Computed values

Within PBEsol ΔSCF on r2SCAN geometries, a zirconium substitutional on titanium in tetragonal TiSrO3 [I4/mcm, No. 140] (charge 0, atom: Sr with 12 O at 2.63 to 2.92 Å, 3.4 Å from the defect) (remark: such values missed their lab check, which had only other elements) is found to have a change in strontium 3d binding energy from its perfect-crystal value of 0.06 eV.